Computed values

Task: estimate the r²SCAN result for an O atom (bonded to 4 Zn; 3.55 Å from the defect) at an O vacancy (charge 0; the missing O was bonded to 4 Zn; nearest metals Zn at 1.6 Å, Zn at 1.8 Å, Zn at 1.9 Å, Zn at 2.1 Å and Zn at 3.5 Å) in a-InZnO (In:Zn = 1:3) (remark: such values missed their lab check; a learned potential made the glass).
Answer: NQCC C_Q for ¹⁷O -2.83 MHz and quadrupolar asymmetry parameter η$_{Q}$ 0.62

Q: What does HSE06 on r2SCAN geometries give for an O atom (bonded to 3 In; to 4 In without the defect; 2.54 Å from the defect) at an O vacancy (charge +2; the missing O was bonded to 3 In; nearest metals In at 2.2 Å, In at 2.4 Å, In at 2.6 Å, In at 3.0 Å and In at 3.4 Å) in amorphous In2O3 (remark: such values missed their lab check; a learned potential made the glass)?
A: The NQCC C_Q for ¹⁷O is 4.56 MHz.